DFT results

IGZO (space group P2/m, #10), Zn$_{\mathrm{In}}$, ordered cation arrangement, at the In site with 6 O nearest neighbours, mean distance 2.19 Å, net magnetization 2 μB in charge state +1 and 1 μB in charge state 0
functional: HISS
remark: such values missed their lab check
vertical emission energy for radiative electron capture at charge state +1: 1.70 eV
vertical valence-band-to-defect transition energy, initial charge +1: 2.34 eV

amorphous In-Ga-Zn-O (In:Ga:Zn = 1:1:2), Zn atom (neighbours O at 1.81, 1.89 and 2.21 Å; H at 1.75 Å; nearest metal Ga at 2.73 Å; 1.75 Å from the defect) at an O vacancy holding two H (charge +2; as one H on metal and a hydroxyl; the missing O was bonded to 1 In and 3 Zn; nearest metals Zn at 2.0 Å, Zn at 2.0 Å, In at 2.1 Å, Zn at 2.4 Å and Zn at 3.6 Å)
functional: HSE06 ΔSCF on r2SCAN geometries
remark: not checked against measurements; a learned potential made the glass; without the cell's charged background, about 0.2 eV higher per unit of positive charge
Zn 2p BE shift vs. mean Zn BE of the defect-free film: 0.46 eV

β-Si$_{3}$N$_{4}$(0001) functionalized with NH$_{2}$ at 6.0/nm² and NH at 6.0/nm², band of the bend of CH bonded to two C and Hf (the 2nd highest in wavenumber of 5 such; 3 modes per cell) at the reacting site after the step N-H* + Hf(MeCp)2Me(OMe) → N-Hf(MeCp)2(OMe)* + CH4, in-plane cell area of 1.5 nm²
functional: r2SCAN+rVV10
remark: such values missed their lab check in r2SCAN+rVV10; the product may have lower forms
intensity-weighted band center in the harmonic approximation: 1260 cm-1
vibrational wavenumber in the harmonic approximation with hydrogen exchanged for deuterium: 1045 cm-1

Ru (space group P63/mmc), Al-C pair (Al on Ru's site and interstitial C), 96-site supercell
functional: PBEsol on rescaled r2SCAN geometries
remark: not checked against measurements; the interaction reaches far, so further shells and periodic images may matter; only an order of magnitude, with no vibrational entropy
log₁₀ K$_{eq}$ for the pairing reaction X + Y ⇌ XY at 100 °C (dilute limit, concentrations normalized per host atom): 3.1
log₁₀ K$_{eq}$ for the pairing reaction X + Y ⇌ XY at 400 °C (dilute limit, concentrations normalized per host atom): 2.2